Calculated properties

1. AgIn$_4$AlSe$_8$ (space group P$\bar{4}$2m, #111): r²SCAN+rVV10 shifted to the HSE06 gap refractive index at 589 nm (across c) 2.78, refractive index at 589 nm (along c) 2.96
2. GeV4Se8 (space group I-4m2): r2SCAN site moments (Ge) 0.03 μB, site moments (V) 1.78 μB
3. S$_{6}$Tl$_{2}$UY$_{2}$ (space group C2/m, no. 12): r²SCAN+rVV10 shifted to the HSE06 gap refractive index at long wavelengths 2.29, electronic permittivity 5.26, refractive index at 589 nm 2.39, birefringence at long wavelengths 0.045, birefringence at 589 nm 0.063, onset of direct absorption at 1 per μm 2.70 eV
4. Mn$_2$Co$_3$IrAl$_2$ (space group P$\bar{4}$m2, #115): r2SCAN shear modulus 118 GPa, Young's modulus 296 GPa, Poisson ratio 0.26, density 9.20 g/cm³, hydrostatic bulk modulus 202 GPa, universal anisotropy index 0.80